Task: estimate the r²SCAN result for orthorhombic antiperovskite Ca3GeO (Pnma).
Answer: conduction-band effective mass 0.18 m_0

Q: What does r²SCAN give for Pt6Rh5W (Immm)?
A: The interband imaginary permittivity ε″ at 3 eV is 17 and the interband imaginary permittivity ε″ at 5 eV is 5.6.